First-principles data

crystal	symmetry	theory	remark	avg. Fermi velocity vF [10⁵ m/s]
AgAsSe2	P4/mmm	GGA-PBE	doubtful	5.068